formula	space group	method	result
TaP	P6̄2m	PBE	elastic constant C33 290.7 GPa; elastic constant C44 81.27 GPa; Hill-averaged Poisson ratio 0.344; longitudinal sound velocity vl (polycrystalline) 4.907 km/s; polycrystalline transverse sound velocity 2.396 km/s; elastic-constant Debye temperature TD 305.4 K
GeSiO₄	P4̄2₁m	r2SCAN+D3(BJ)-ATM	elastic constant C33 680.9 GPa; elastic constant C44 201.0 GPa
LaAl2N3	P-3m1	PBEsol	elastic constant C33 459.9 GPa; elastic constant C44 64.71 GPa
CdZnTe₂	P3m1	PBEsol	elastic constant C33 86.89 GPa; elastic constant C44 14.70 GPa; Hill-averaged Poisson ratio 0.326; longitudinal sound velocity vl (polycrystalline) 3.424 km/s; polycrystalline transverse sound velocity 1.739 km/s; elastic-constant Debye temperature TD 184.7 K